DFT results

Compound  Symmetry  Case  Theory  Remark  Result
gas-phase dissociation Si(CH2tBu)Cl3 → Si(CH2tBu)Cl2 + Cl  -  -  B2GP-PLYP-D3(BJ)//ωB97X-D3(BJ)  not checked against measurements  bond strength (BDE, 0 K) 4.67 eV
amorphous SiO₂ with 4.1×10¹⁴ OH/cm²  -  trichloro(propyl)silane adsorbed, lateral cell area 1.45 nm², under 10 Pa of gas  transition-state theory on optB88-vdW//r2SCAN+rVV10  not checked against measurements; one patch of a glass that a learned potential made; the slab has a lower form  log10 of the equilibrium fractional coverage by the intact molecule at 250 °C, ignoring reactions -4.0
Pca2_1 HfO₂ (111) slab in vacuum (5 cation layers)  -  polarization along c, NH₃ adsorbed on both sides, 1 per side per 45 Å² surface cell  one-shot HSE06 on r2SCAN+rVV10 orbitals and geometries  this method missed its lab check; sensitive to the arrangement of H; the k-mesh can miss a band edge  ionization energy from the bulk VBM at the positive polar surface 5.84 eV; ionization energy from the bulk VBM at the negative polar surface 7.81 eV
Ti₂Rh  I4/mmm  (101) single crystal, transport along [010], fully diffuse surface scattering (p = 0)  r2SCAN + a Boltzmann size-effect model  not checked against measurements; its bulk resistivity comes from a calculation that missed its lab check  electrical resistivity as a 5 nm thin film at 295 K 26.1 μΩ cm; electrical resistivity as a 10 nm thin film at 295 K 17.2 μΩ cm; electrical resistivity as a 20 nm thin film at 295 K 12.5 μΩ cm
P in place of one N atom in the top plane of the TiN(100) surface  -  phosphorus relaxes away from the ideal site  RPBE on rescaled rev-vdW-DF2 geometries  the same calculation in rev-vdW-DF2 missed its lab check on pure metals  substitution energy (P taken from gaseous PH3 minus 3/2 H2, N returned to gaseous NH3 minus 3/2 H2) -0.39 eV; segregation energy relative to the equivalent site 4.3 Å below the surface (negative if this site is favored) -3.51 eV
gas-phase reaction Hf(MeCp)2(CH3)2 + cyclo[NHSiH2NHSiH2] → Hf(cyclo[NSiH2NHSiH2])(MeCp)(CH3)2 + MeCpH  -  second reactant: a molecular model of a silazane ring of two Si; surface modeled: silicon nitride; MeCpH: 1-methylcyclopentadiene  ωB97M-V//ωB97X-D3(BJ)  not checked against measurements; a structure keeps a stray imaginary mode  heat of reaction ΔH at 298 K 61.1 kJ mol⁻¹; ΔG_rxn (100 °C, 1 bar) 42.4 kJ mol⁻¹; ΔG_rxn (200 °C, 1 bar) 38.5 kJ mol⁻¹; ΔG_rxn (300 °C, 1 bar) 34.9 kJ mol⁻¹; ΔG_rxn (400 °C, 1 bar) 31.5 kJ mol⁻¹
4H-carborundum  P6₃mc  Si-site Fe, 4H polytype, charge +1, spin 3/2, on the hexagonal site of Si, about C3v symmetry, nucleus: C with 4 Si at 1.88 to 1.89 Å, 4.74 Å from the atom with the most spin, mean of 3 alike  HSE  the ground state is unsure  isotropic ¹³C hyperfine coupling constant 2.25 MHz; ¹³C anisotropic hyperfine parameter b (A∥ = a + 2b) 0.59 MHz; spin density integrated over the atom's Voronoi cell 0.011 electrons; Ns↑ − Ns↓ in the atom's PAW sphere 0.001 electrons; local p-channel spin population (PAW-sphere projection) 0.006 electrons
amorphous In-Ga-Zn-O (In:Ga:Zn = 5:1:6)  -  Zn atom (bonded to 4 O; 3.12 Å from the defect) at an O vacancy (charge 0; the missing O was bonded to 2 In and 2 Zn; nearest metals Zn at 1.7 Å, In at 1.8 Å, In at 2.0 Å, Zn at 2.4 Å and Zn at 3.1 Å)  r²SCAN  such values missed their lab check; a learned potential made the glass  electric quadrupole interaction constant C_Q(⁶⁷Zn) -15.4 MHz; asymmetry ηQ of the quadrupole coupling tensor 0.81